Computed values

Ba3Lu2O6 in I4/mmm, on the lattice of Ba3In2O6 by DSH -> calculated smallest direct gap 5.405 eV
BaRh2Sb in R-3m by PBEsol+DMFT -> largest local d moment surviving at long times in the paramagnet 0.038 μB, maximum short-time (τ = 0) d-shell moment 1.083 μB, mass enhancement m*/m 1.106
Cl4 F4 K1 Rb3 in Amm2 by GGA-PBEsol -> bulk modulus B$_{0}$ 22 GPa
Al1 In1 S1 Se5 Zn3 in R3 by GGA-PBEsol -> isotropic aggregate V$_{S}$ 2.203 km/s, Debye characteristic temperature from elastic data 255.4 K